Simulation summary

Task: estimate the r2SCAN+rVV10 result for a W atom (in C5O5W; bonded to 5 C, and to 3 Al of the surface) of the adsorbed product of the step W(CO)6 → W(CO)5* + CO* on bare Al(111) (coverage 0.91 per nm²) (remark: the product may have lower forms).
Answer: smallest bonded W–C distance 1.99 angstrom, longest W–C bond 2.05 angstrom, minimum adsorbate–substrate bond length d(W–Al) 3.01 angstrom, maximum bond length r_max(W–Al_surf) 3.04 angstrom and vertical offset Δz from the highest non-H atom of the pre-adsorption surface 2.7 angstrom